| formula | space group | method | computed Eg [eV] |
|---|---|---|---|
| Ca2CdI6 | P-31m | HSE06+D3 | 3.60 |
| Sr2TeF2 | I4/mmm | LDA | 2.26 |
| Li5InF8 | I-4m2 | vdW-DF2 | 4.20 |
| CdAlPSe | R3m | GAM | 1.42 |